| Compound | Symmetry | Case | Method | Remark | Result |
|---|---|---|---|---|---|
| MnCrCaP2 | I-4m2, no. 119 | - | DFT (PBEsol) | - | magnetic moment per atom 0.6 μ_B/atom |
| In2Ir | Fddd, no. 70 | - | HSE06 hybrid DFT | - | V/N 20 Å³ per atom |
| Co3GeSi | Cmcm, no. 63 | -2.4% biaxial strain in the (001) plane, other dimensions held | WC | - | magnetic moment per atom 0.2 μ_B/atom |
| Sb3Se4 | R-3m | - | mBEEF | doubtful: it includes the strain energy of another functional's geometry | formation energy -0.1 eV per atom |
| Ca6MoWO12 | R-3 | +3% uniaxial strain along [11-20], other dimensions held | r2SCAN meta-GGA | doubtful | conduction-band effective mass 4.89 mₑ |
| Mo3S3Se2Te | P3m1 | - | r2SCAN+D3(BJ) | - | V/N 20 Å³ per atom |
| GaMo2Si | P6_3/mmc, no. 194 | - | PET-OMAD-S (machine-learned potential) | - | V/N 16 Å³ per atom |
| CS14 | R-3m, no. 166 | at 0.5 GPa | rVV10 | - | directionally averaged hole effective mass (harmonic mean) 2.952 mₑ |
| PdNi4Ag | F-43m | - | SevenNet-l3i5 (machine-learned potential) | - | Hill shear modulus 72.21 GPa; modulus of elasticity (Hill average) 193.5 GPa; C11 276.7 GPa; C12 164.0 GPa; C44 85.24 GPa; Poisson's ratio (Voigt–Reuss–Hill average) 0.340 |
| InB2NSb2 | P3m1 | on the lattice of GaB2NSb2 | HSE06 hybrid DFT | - | electronic DOS in a window of about ±0.2 eV centered on the Fermi energy 0.044 states/eV per atom; Hill shear modulus 71.16 GPa; modulus of elasticity (Hill average) 184.5 GPa; C11 272.2 GPa; C12 96.71 GPa; C13 75.18 GPa |
| CoMoNb2 | P4/mmm, no. 123 | - | r2SCAN meta-GGA | - | unit cell dimension a 3.195 angstrom; c 6.150 angstrom; ρ 9.014 g/cm^3; mean nearest-neighbour distance 2.725 angstrom |
| La3Ru2NiSn3 | P-62m | - | MACE-MPA-0 (machine-learned potential) | doubtful: the cell is unstable against strain in DFT | C44 32.40 GPa; Poisson's ratio (Voigt–Reuss–Hill average) 0.345 |
| ordered NiGe0.5Si0.5 | P4/nmm, no. 129 | - | rSCAN | - | electronic DOS in a window of about ±0.2 eV centered on the Fermi energy 0.286 states/eV per atom |
| C18H12Br4 | P-1 | at 2 GPa | rVV10 | - | V/N 11 Å³ per atom |
| Pd2AgCu2In | P-6m2 | at 8 GPa | DFT-LDA | - | calculated band-gap energy 0.0 eV |
| MnPb4Se2Te3 | I4mm, no. 107 | - | HSE06 hybrid DFT | not the ground state | largest atomic spin magnetic moment 4.664 μB |